First-principles data

| compound | system | method | remark | result |
|---|---|---|---|---|
| Ti at the Σ7 (21-30)[0001] symmetric tilt grain boundary in hcp Ru | substituting for Ru 0.8 Å from the boundary plane, one solute atom per 0.61 nm² | DFT-r2SCAN | this method missed its lab check | impurity segregation energy with respect to the substitutional position in bulk Ru (negative = attractive) -0.42 eV |
| Zn at the Ru(0001)/TiN(111) coincidence interface with N-terminated TiN | 1 solute per 1.01 nm², 16:13 surface unit cell match, twist angle 13.9°, TiN strain 0.3% and 0.3% | DFT-r2SCAN | not checked against measurements; an idealized interface, with no sites tried inside the TiN | E_seg,min (from a bulk Ru substitutional site, negative if bound) -0.88 eV |
| Ti at the coincidence interface of Ru(0001) with bcc Ta(110) | solute coverage 1 atom per 0.76 nm², 6:5 coincidence cell, 19.5° rotation, Ta strained 0.2% and -1.8% | DFT-r2SCAN | not checked against measurements; an idealized interface, with no sites tried inside the Ta | E_seg,min (from a bulk Ru substitutional site, negative if bound) -0.23 eV |